With GFN1-xTB (tight binding), we obtain for In₄As₃P [P4̄3m, no. 215] ((001) in-plane biaxial strain of +1.6%) a lowest optical phonon frequency at Γ (imaginary shown as negative) of 21.82 cm⁻¹.
Calculations on InAlO₃ [R3c, no. 161] ((0001) in-plane biaxial strain of +0.75%) with DFT (PBEsol) yield a lowest optical phonon frequency at Γ (imaginary shown as negative) of 142.4 cm⁻¹.
With optB88-vdW, we obtain for TaNbIr₂ [P4/mmm, no. 123] ((001) in-plane biaxial strain of +1.6%) a lowest optical phonon frequency at Γ (imaginary shown as negative) of 86.12 cm⁻¹.
With DFT (PBE), we obtain for CuPt-ordered InGaAs2 [R3m] a lowest optical phonon frequency at Γ (imaginary shown as negative) of 49.71 cm⁻¹.
With DFT (PBE), we obtain for frankdicksonite (BaF₂) a lowest optical phonon frequency at Γ (imaginary shown as negative) of 166.4 cm⁻¹, an average high-frequency dielectric constant of 2.328, a long-wavelength index of refraction (isotropic average) of 1.526 and a birefringence Δn (n_e − n_o) of 0.000. As measured, BaF2 (Fm-3m) has an electronic permittivity of 2.1 and a refractive index of 1.49 (at 325 nm).
Calculations on cubic CaTiO₃ with DFT-LDA yield a lowest optical phonon frequency at Γ (imaginary shown as negative) of -146.9 cm⁻¹.
Calculations on rock-salt CsBr [Fm3̄m, no. 225] ((001) in-plane biaxial strain of -4.5%) with PBE+D4 yield a lowest optical phonon frequency at Γ (imaginary shown as negative) of 57.27 cm⁻¹.
With DFT-LDA, we obtain for tetragonal rutile SnO₂ (ε = +3% along [001], all other strain components zero) a lowest optical phonon frequency at Γ (imaginary shown as negative) of 121.3 cm⁻¹.
With SevenNet-0 (machine-learned potential), we obtain for SrVBi2 [I4/mmm] a lowest optical phonon frequency at Γ (imaginary shown as negative) of 28.35 cm⁻¹.
With PBE+D3(BJ)-ATM, we obtain for SnZrO₃ [R3m, no. 160] ((0001) in-plane biaxial strain of +1%) a lowest optical phonon frequency at Γ (imaginary shown as negative) of 132.8 cm⁻¹, an average high-frequency dielectric constant of 5.855, a long-wavelength index of refraction (isotropic average) of 2.420 and a birefringence Δn (n_e − n_o) of -0.115.
With SevenNet-l3i5 (machine-learned potential), we obtain for Zr2NO [R-3m] a lowest optical phonon frequency at Γ (imaginary shown as negative) of 147.3 cm⁻¹.
With DFT (PBE), we obtain for YScGaN₃ [Imm2, no. 44] a lowest optical phonon frequency at Γ (imaginary shown as negative) of -171.4 cm⁻¹, an average high-frequency dielectric constant of 9.895 and a long-wavelength index of refraction (isotropic average) of 3.146.